Computed values

## CaIn7N2 [No. 164]
r2SCAN+rVV10 results
formation energy: -0.3 eV per atom

## Cs3Ag3P2 [R-3m]
DFT (r2SCAN) results
formation energy: -0.4 eV per atom

## TlInSe2 [No. 194]
DFT (r2SCAN) results
formation energy: -0.7 eV per atom

## LaGeSi [P-3m1]
DFT (LDA) results
formation energy: -0.7 eV per atom

## MgIn(CN2)N [No. 160]
DFT (r2SCAN) results
formation energy: -0.4 eV per atom

## WCoB [Pnma]
DFT (r2SCAN) results
formation energy: -0.4 eV per atom

## Li2MgPdO3 [No. 59]
DFT (r2SCAN) results
formation energy: -1.9 eV per atom

## Cs2YbF4 [No. 139]
DFT (r2SCAN) results
formation energy: -3.4 eV per atom